DFT results

## Mg₂Cd₅STe₆ (space group Cm), neutral cadmium monovacancy (VCd) (site 5 of 5), 28-atom supercell
GGA-PBEsol results
remark: doubtful
total spin magnetic moment of the cell: 0.190 Bohr magnetons
maximum local spin moment: 0.042 Bohr magnetons

## Li₂TiF₆ (space group P3̄1m), substitutional oxygen impurity at the fluorine site (OF), 16.7% O substitution
WC results
total spin magnetic moment of the cell: 1 Bohr magnetons
maximum local spin moment: 0.510 Bohr magnetons

## BaPb2Ti3O9 (space group Pm), neutral O vacancy (site 4 of 9), 30-atom cell
r²SCAN results
remark: doubtful: the moment doesn't fit the electron count, so bands are partly filled on this k-mesh
total spin magnetic moment of the cell: 0.663 Bohr magnetons
maximum local spin moment: 0.113 Bohr magnetons

## Mn₂Rh₉Cu (space group P4/mmm), neutral rhodium monovacancy (VRh) (site 3 of 4), 48-atom supercell
GGA-PBEsol results
remark: doubtful
total spin magnetic moment of the cell: 16.34 Bohr magnetons

## ScInO₃ (space group R3), substitutional germanium impurity at the indium site (GeIn) (site 1 of 2), substituted fraction x = 1/8
GGA-PBEsol results
remark: doubtful
total spin magnetic moment of the cell: 0.340 Bohr magnetons
maximum local spin moment: 0.011 Bohr magnetons

## NbOBrI2 (space group C2), neutral I vacancy (site 1 of 2), 30-atom cell
optPBE-vdW results
total spin magnetic moment of the cell: 0.999 Bohr magnetons

## AgZn₃InS₅ (space group P1), substitutional bismuth impurity at the sulfur site (BiS) (site 2 of 10), substituted fraction x = 1/20
GGA-PBEsol results
total spin magnetic moment of the cell: 1 Bohr magnetons
maximum local spin moment: 0.214 Bohr magnetons

## 2H-CuAlO2 (space group P63/mmc), Sb substituting for Cu, 1 in 8
LDA+U results
remark: doubtful: the moment doesn't fit the electron count, so bands are partly filled on this k-mesh
total spin magnetic moment of the cell: 0.875 Bohr magnetons
maximum local spin moment: 0.237 Bohr magnetons

## Co₄B₆O₁₃ (space group I4̄3m), neutral boron monovacancy (VB), 46-atom supercell
GGA-PBEsol results
remark: not the ground state
total spin magnetic moment of the cell: 27 Bohr magnetons
maximum local spin moment: 2.581 Bohr magnetons

## La₃ScO₆ (space group R3̄), neutral scandium monovacancy (VSc) (site 2 of 2), 40-atom supercell
r²SCAN results
total spin magnetic moment of the cell: 3 Bohr magnetons
maximum local spin moment: 0.155 Bohr magnetons

## BaMgO₂ (space group P4/nmm), substitutional hydrogen impurity at the oxygen site (HO) (6-fold site), substituted fraction x = 1/16
r²SCAN results
remark: doubtful
total spin magnetic moment of the cell: 0.082 Bohr magnetons
maximum local spin moment: 0.004 Bohr magnetons

## ZrVI6 (space group P-31m), Se substituting for I, 1 in 18
r2SCAN+D3(BJ) results
remark: not the ground state
total spin magnetic moment of the cell: 8 Bohr magnetons
maximum local spin moment: 2.636 Bohr magnetons

## In₃P₂As (space group P6₃mc), neutral arsenic antisite on the indium site (AsIn) (next to 3 As and 1 P), 36-atom supercell
r²SCAN results
total spin magnetic moment of the cell: 0.000 Bohr magnetons
maximum local spin moment: 0.000 Bohr magnetons

## SiO2 (space group I-42d), Li substituting for Si, 12.5% Li
optPBE-vdW results
total spin magnetic moment of the cell: 3 Bohr magnetons
maximum local spin moment: 0.508 Bohr magnetons

## elpasolite-type K₂LiFeF₆, neutral fluorine self-interstitial (Fᵢ), 30-atom supercell
GGA-PBEsol results
total spin magnetic moment of the cell: 14 Bohr magnetons
maximum local spin moment: 3.903 Bohr magnetons

## 24R-SiC, substitutional fluorine impurity at the carbon site (FC) (site 1 of 8), 4.17% F substitution
r²SCAN results
remark: doubtful
total spin magnetic moment of the cell: 0.141 Bohr magnetons
maximum local spin moment: 0.012 Bohr magnetons

## Ba2MgB2O6 (space group R-3m), Si substituting for B, 25% Si
GGA-PBEsol results
total spin magnetic moment of the cell: 0.997 Bohr magnetons
maximum local spin moment: 0.170 Bohr magnetons

## powellite (CaMoO₄), substitutional lutetium impurity at the calcium site (LuCa), 25% Lu substitution
PBEsol+U results
total spin magnetic moment of the cell: 1 Bohr magnetons
maximum local spin moment: 0.532 Bohr magnetons

## stannite Cu2ZnSnS4, Re substituting for Sn, 1 in 5
r2SCAN+rVV10 results
total spin magnetic moment of the cell: 1 Bohr magnetons
maximum local spin moment: 0.492 Bohr magnetons

## Cd₅ZnS₃Se₃ (space group R3), substitutional bismuth impurity at the selenium site (BiSe) (site 3 of 3), substituted fraction x = 1/12
GGA-PBEsol results
total spin magnetic moment of the cell: 1 Bohr magnetons
maximum local spin moment: 0.232 Bohr magnetons

## MgMn₂SnO₆ (space group R3), substitutional sulfur impurity at the oxygen site (SO) (site 1 of 2), substituted fraction x = 1/24
LDA results
total spin magnetic moment of the cell: 32 Bohr magnetons
maximum local spin moment: 4.637 Bohr magnetons

## CaWO4 (space group I41/a), Mn substituting for W, 25% Mn
r2SCAN+rVV10 results
total spin magnetic moment of the cell: 1 Bohr magnetons
maximum local spin moment: 0.828 Bohr magnetons

## B3 LiCl, substitutional cadmium impurity at the lithium site (CdLi), substituted fraction x = 1/27
r²SCAN results
total spin magnetic moment of the cell: 1 Bohr magnetons
maximum local spin moment: 0.367 Bohr magnetons

## LiScPb₂O₆ (space group R3), substitutional indium impurity at the lead site (InPb) (site 1 of 2), 7.14% In substitution
HSE results
total spin magnetic moment of the cell: 1 Bohr magnetons
maximum local spin moment: 0.196 Bohr magnetons